Calculated properties

Q: What does DFT-PBEsol give for MgPt3 in Pm-3m?
A: The net magnetic moment μ is 0.0 Bohr magnetons per atom.

When TiO2 (phase not stated) is measured, the formation enthalpy is -224.6 kcal/mol, or -3.247 eV/atom.
Task: estimate the DFT (r2SCAN) result for TiO2 in C2/m.
Answer: formation energy per atom -3.3 eV per atom

Q: What does the study of a defect (r2SCAN, against HSE06's band edges) give for N on the O site in B1 ZnO?
A: The mid-gap defect formation energy in the most favourable chemical-potential limit is 2.64 eV.

Q: What does DFT-PBEsol give for the (11-20) surface of TaNi2Be in P63/mmc (no spin)?
A: The surface energy is 2.8 J/m^2.